Calculations on an O atom (bonded to 2 In, 1 Ga and 1 Zn at 1.89 to 2.25 Å) in a-InGaZnO4 cooled at a rate of 3 × 10¹² K/s (quenched structure 8, no defects) with r2SCAN (remark: such values missed their lab check; a learned potential made the glass) yield a quadrupole coupling C_Q of ¹⁷O of 1.64 MHz and a field-gradient asymmetry η of 0.62.